Computed values

Zr₂N₂O(100) slab (space group I4/mmm), 10.0-Å-thick slab | vdW-DF2 (remark: doubtful: it includes the strain energy of another functional's geometry) | surface energy per unit area: 0.99 J m⁻²
BaMgBiF(100) slab (space group P4/nmm), 7.0-Å-thick slab | r²SCAN+D3(BJ)-ATM | surface energy per unit area: 0.75 J m⁻²
BaCuBi(112̄0) slab (space group P6̄m2), 11.6-Å-thick slab | DFT-r2SCAN | surface energy per unit area: 0.65 J m⁻²
In₄GaP₅(100) slab (space group I4̄), 9.1-Å-thick slab | DFT-HSE06 | surface energy per unit area: 1.01 J m⁻²
Zr₃Rh₂PdAl₃(101̄0) slab (space group P6̄2m), 18.5-Å-thick slab | DFT-PBEsol | surface energy per unit area: 2.24 J m⁻²
CuAl₂AsSe₂(100) slab (space group I4̄m2), 5.9-Å-thick slab | DFT-PBEsol | surface energy per unit area: 0.65 J m⁻²
ScZrGa₄(010) slab (space group Imm2), 13.1-Å-thick slab | PET-OMAD-S (machine-learned potential) | surface energy per unit area: 1.54 J m⁻²
FePd₅Cu₆(001) slab (space group Immm), 5.7-Å-thick slab | DFT-PBEsol | surface energy per unit area: 1.76 J m⁻²